When amorphous Zn0.6B0.4O1.2 on 4H-SiC is calculated with r2SCAN with hybrid band edges (remark: a learned potential made the glass; this method failed a lab check: barrier for electrons), the electron injection barrier is 0.192 eV. When P4/mbm KAlF4(001) on R-3c Al2O3(01-12) is calculated with r2SCAN+rVV10 with HSE06 band edges, the VBO (film − the substrate) is -1.74 eV and the CBO (film − the substrate) is -0.236 eV. When the KNbO3/SrSnO3 heterojunction, coherently strained to (001)-oriented SrSnO3 is calculated with a dielectric-dependent hybrid with spin–orbit coupling (remark: this method failed a lab check: barrier for electrons), the CBO (second layer − the first layer) is 0.751 eV. When InGaAs2 (112) [zincblende (110)] with an Ir3Ge7 (110) overlayer, lattice match 3 is calculated with r2SCAN+rVV10 (remark: this method failed a lab check: work of separation), the work of interfacial separation is 1.58 J/m2.